Computed values

r2SCAN+rVV10 run on tetragonal Y5BiTe4 (I4/mmm) finished: field gradient Vzz (Bi) = 1.94 ×10²¹ V/m², field gradient's asymmetry (Bi) = 0.00, quadrupole coupling size (Bi) = 19.8 MHz, highest NQR line (Bi) = 3.29 MHz